DFT results

UCr₂Ba₄S₉ (space group P321), (112̄0)-oriented surface, top layer 2 Ba, then 2 Ba and 2 S, from the bulk band edges by r2SCAN+rVV10 → ionization potential 3.21 eV
kesterite Ag2ZnGeS4 (space group I-4), N on S's site by r2SCAN with HSE06 band edges → transition level above valence band (0/-1) 0.75 eV, transition level below conduction band (0/-1) 1.40 eV
K₃BAs₂ (space group C2/c), (111̄)-oriented surface, top layer K, then As, from the bulk band edges by HSE06 hybrid DFT → electron affinity 1.23 eV
ordered Cd₀.₂₅Zn₀.₇₅Se (space group P4̄3m), vacant Zn site (Va_Zn), in the growth regime where the defect forms most readily by r2SCAN with HSE06 band edges → formation energy with Fermi level in mid gap 1.30 eV
Al2O3 (space group R-3c), C migration by the interstitial mechanism, corundum, charge +4 by r2SCAN meta-GGA (remark: r2SCAN's barrier changed by +0.65 eV from the smaller supercell to the larger, so it may not be converged in the cell's size) → migration barrier (in all three dimensions) 4.06 eV
ordered AgGaSe₀.₅S₁.₅ (space group C2), vacant S site (Va_S), 4c site (0.25, 0.23, 0.29) by r2SCAN with HSE06 band edges → transition level above valence band (+2/0) 0.62 eV, transition level below conduction band (+2/0) 1.41 eV, transition level above valence band (0/-1) 1.64 eV, transition level below conduction band (0/-1) 0.39 eV
η-Mn3N2 (space group I4/mmm), dilute Ge solute by r2SCAN meta-GGA (remark: it replaces Mn; with a chemical potential of -0.29 eV for the replaced atom) → heat of solution from its element 2.04 eV
GaNi₅Se₂ (space group I4/mmm) by r2SCAN+rVV10 → layer strain when freed -0.4 %, layer spacing in the crystal 9.13 Å, shortest contact between layers 3.68 Å